TiSi2 [Cmcm], B trapped at a vacancy of Ti by RPBE on rescaled r²SCAN geometries (remark: not checked against measurements) => log10 of the vacancies per host atom needed to trap half of the B (100 °C) -12.6, log10 of the vacancies per host atom needed to trap half of the B (400 °C) -7.7, log10 of the vacancies per host atom needed to trap half of the B (800 °C) -5.4
Fe [Im-3m], cleavage through a sheet of Al on Fe sites in the (100) plane, 3.22 Al per nm² or 1 per 4 primitive cells of the plane, neutral cell, cut between atomic planes 1.39 Å apart by PBEsol => rigid separation energy (rigidly separated, far apart) 5.752 J/m²
(100) face of β-ZrF4, ligand transfer F* + Al(CH3)3 → CH3* + AlF(CH3)2, which hands CH3 to a top Zr atom (originally bonded to 6 F; already with 1 CH3 in place of as many F), cell area 1.54 nm² by ωB97M-V//r²SCAN+rVV10 (remark: not checked against measurements; the product has a lower form) => reaction energy (from the separated reactants to the separated products) 0.88 eV, desorption energy of the gaseous product 1.62 eV
β-Si3N4(0001) with respective NH2 and NH surface densities of 6.0 and 6.0 nm⁻², reaction N-H* + SiMe2(OMe)2 → N-SiMe2(OMe)* + MeOH (first ligand exchange), simulation cell of area 1.50 nm² by transition-state theory on HSE06-D3(BJ)//r²SCAN+rVV10 (remark: r2SCAN+rVV10 missed its lab check on barriers; a higher saddle may lie on the way) => log10 of the rate constant of crossing the barrier in s⁻¹ (from the adsorbed state, 100 °C) -3.9, log10 of the rate constant of crossing the barrier in s⁻¹ (from the adsorbed state, 200 °C) -0.8, log10 of the rate constant of crossing the barrier in s⁻¹ (from the adsorbed state, 300 °C) 1.2, log10 of the rate constant of crossing the barrier in s⁻¹ (from the adsorbed state, 400 °C) 2.6
zincblende GaP [#216], Ga_P center, charge +1, spin 3/2, about Td symmetry, nucleus: Ga with 3 P at 2.34 Å and 1 Ga at 2.54 Å, 2.54 Å from the atom with the most spin, mean of 4 alike by DD-PBE0 on HSE06 geometries (remark: the ground state is unsure) => net spin on the atom (in its Voronoi cell) 0.213 electrons
2-atom gold cluster on the bare (110) surface of rutile TiO2, adsorbed without reacting with the surface by HSE06+D3(BJ)//r²SCAN+rVV10 (remark: the same calculation in r2SCAN+rVV10 missed its lab check; depends on the slab's thickness) => energy of the heaped or upright form less the flat-lying form 0.73 eV
one Cl atom on free-standing monolayer h-BN with a six-atom hole (one ring) whose 6 rim atoms each carry one H by transition-state theory on HSE06-D3(BJ) on r²SCAN+rVV10 geometries (remark: not checked against measurements; rough, by a factor of ten or more; no tunnelling) => log10 of the rate of crossing the barrier through the sheet in s⁻¹ (from where it lands, 25 °C) 0.7, log10 of the rate of crossing the barrier through the sheet in s⁻¹ (from where it lands, 400 °C) 7.5
hexagonal La2O3, O_i-Zr_La complex, charge 0, spin 1/2, about Cs symmetry, nucleus: La with 7 O at 2.37 to 2.72 Å, 2.42 Å from the atom with the most spin by DD-PBE0 on HSE06 geometries (remark: this charge is never the stable one) => net spin on the atom (in its Voronoi cell) 0.015 electrons
the reaction Hf(NH3)Cp2Cl* → Hf(NH2)Cp2Cl* + H* on Hf/N-terminated HfN(100) by rev-vdW-DF2 (remark: this method puts whole depositions too far uphill) => reaction energy (each species adsorbed separately) -2.41 eV
product complex of the gas-phase protolysis Pt(CH3)3Cp + N2H4 → Pt(NH2NH)(CH3)3 + CpH, spin singlet by ωB97X-D3(BJ) => Pt-C distance (bond that the reaction breaks) 2.46 Å, Pt-C Mayer bond order (bond that the reaction breaks) 0.53, H-N distance (bond that the reaction breaks) 2.59 Å, H-N Mayer bond order (bond that the reaction breaks) 0.00, Pt-N distance (bond that the reaction forms) 2.10 Å, Pt-N Mayer bond order (bond that the reaction forms) 1.00
perovskite (BaZrO3)_8 cell with 1 O missing and Zn occupying 1 of the Zr positions, lowest-energy configuration found, zero stress, space group Cm, pseudocubic axes with a ≤ b ≤ c by PBEsol (remark: not checked against measurements; the cell is polar, so this may be a frozen ferroelectric's response; includes local shifts around the defects) => ionic polarization from formal charges 5.7 μC/cm²
wurtzite ZnO with Li on 25% of the cation sites and Ga on 25% of the cation sites, stress-free, one quasi-random Zn24Li12Ga12O48 cell, uniform polarization reversal through the layered hexagonal structure by r²SCAN+rVV10 => volume per cation site (at the transition state) 21.53 Å³, c/a ratio (at the transition state) 1.274, calculated band gap (at the transition state) 0.91 eV
wurtzite-structured Al0.86Sc0.14N(0001) thin film with nitrogen-terminated WN(0001) top and bottom electrodes shorted together, 8 cation layers thick, ordered alloy with zigzag minority-cation chains, NiAs-type WN strained to match the film, abrupt interfaces, single domain by PBEsol on r²SCAN+rVV10 geometries (remark: the same calculation in r2SCAN+rVV10 missed its lab check; an electrode reconstructed; includes any change in the interface's bonding) => change in the electron barrier on polarization switching (pointing away from the electrode minus toward it) -0.28 eV
monoclinic HfO2 [#14], N_O-Ba_Hf complex, minimum-energy configuration at every charge state by r²SCAN (remark: the supercell may bias an open shell's anisotropy; not checked against measurements) => lowest principal value of the elastic dipole (positive if it expands the crystal) (charge +2, Fermi level at the valence band top) 11.9 eV, middle principal value of the elastic dipole (positive if it expands the crystal) (charge +2, Fermi level at the valence band top) 23.4 eV, highest principal value of the elastic dipole (positive if it expands the crystal) (charge +2, Fermi level at the valence band top) 30.8 eV
Cr on W's site beside O on Se's site in free-standing monolayer 2H-WSe2 by dielectric-dependent range-separated hybrid r²SCAN (remark: a charge is only barely stable) => highest stable charge 1 e
AlCpCl2 adsorbed on Al-terminated NiAl(100) by detailed balance with unit sticking on optB88-vdW//rev-vdW-DF2 (remark: the same calculation in rev-vdW-DF2 missed its lab check on binding energies; an adsorbate's ring lies on the surface, and has nearly left its metal; some starts fell apart, so it may be short-lived) => log10 of the desorption rate constant in s⁻¹ (200 °C) -17.2, log10 of the desorption rate constant in s⁻¹ (300 °C) -10.8, log10 of the desorption rate constant in s⁻¹ (400 °C) -6.4